Simulation summary

[r2SCAN meta-GGA] calcium metagermanate wollastonite, (01-1) face, top layer O, then 2 O: E_surf = 1.05 J m-2
[r2SCAN with HSE06 band edges] monoclinic Sn2Zn2AsP3 [C2], carbon substitutional on phosphorus, site 2b, x/a = 0, y/b = 0.78, z/c = 0.5: (0/−) acceptor level above the valence band = 0.02 eV, (0/−) acceptor level below the conduction band = 1.37 eV